{"formula": "tetragonal Ba₂In₄Ga₃Bi", "sg": "P4̄m2, no. 115", "xc": "DFT (r2SCAN)", "width of the energy range where the principal components of Re ε differ in sign [eV]": 0.00, "mean interband ε″ (800–2500 nm)": 35}
{"formula": "hexagonal Nb₄InC₂Se", "sg": "P6̄m2, no. 187", "xc": "DFT (r2SCAN)", "width of the energy range where the principal components of Re ε differ in sign [eV]": 0.00, "mean interband ε″ (800–2500 nm)": 40}
{"formula": "PtCuAl", "sg": "C2/m", "xc": "DFT (r2SCAN)", "width of the energy range where the principal components of Re ε differ in sign [eV]": 0.00, "mean interband ε″ (800–2500 nm)": 29}
{"formula": "orthorhombic CaYPt₁₀", "sg": "Pmmm, no. 47", "xc": "DFT (r2SCAN)", "width of the energy range where the principal components of Re ε differ in sign [eV]": 0.00, "mean interband ε″ (800–2500 nm)": 50}
{"formula": "tetragonal BaScZn₂", "sg": "P4/mmm, no. 123", "xc": "DFT (r2SCAN)", "width of the energy range where the principal components of Re ε differ in sign [eV]": 0.00, "mean interband ε″ (800–2500 nm)": 24}
{"formula": "La8CuSi2", "sg": "C2/m", "xc": "DFT (r2SCAN)", "width of the energy range where the principal components of Re ε differ in sign [eV]": 0.00, "mean interband ε″ (800–2500 nm)": 50}
{"formula": "orthorhombic Nb₄Rh", "sg": "Fmmm, no. 69", "xc": "DFT (r2SCAN)", "width of the energy range where the principal components of Re ε differ in sign [eV]": 0.00, "mean interband ε″ (800–2500 nm)": 71}
{"formula": "LuPdGa", "sg": "Pnma", "xc": "DFT (r2SCAN)", "width of the energy range where the principal components of Re ε differ in sign [eV]": 0.00, "mean interband ε″ (800–2500 nm)": 39}
{"formula": "orthorhombic La₂Ag₃In", "sg": "Fmmm, no. 69", "xc": "DFT (r2SCAN)", "width of the energy range where the principal components of Re ε differ in sign [eV]": 0.00, "mean interband ε″ (800–2500 nm)": 37}
{"formula": "tetragonal Hf₂MnPt", "sg": "P4/mmm, no. 123", "xc": "DFT (r2SCAN)", "width of the energy range where the principal components of Re ε differ in sign [eV]": 0.00, "mean interband ε″ (800–2500 nm)": 35}
{"formula": "tetragonal Ba₂Ag₄Zn₃Sn", "sg": "P4̄m2, no. 115", "xc": "DFT (r2SCAN)", "width of the energy range where the principal components of Re ε differ in sign [eV]": 0.00, "mean interband ε″ (800–2500 nm)": 46}
{"formula": "hexagonal Nb₄SiC₂As", "sg": "P6̄m2, no. 187", "xc": "DFT (r2SCAN)", "width of the energy range where the principal components of Re ε differ in sign [eV]": 0.00, "mean interband ε″ (800–2500 nm)": 34}